[DFT (LDA)] Ti2NbC2Si (space group P-6m2): energy of formation = -0.8 eV per atom